{"compound": "Hf(OiPr)4 adsorbed on bare Co(0001)", "system": "adsorbed without dissociation, 0.68/nm²", "method": "rev-vdW-DF2", "shortest bond from adsorbate Hf to surface Co [Å]": 2.65}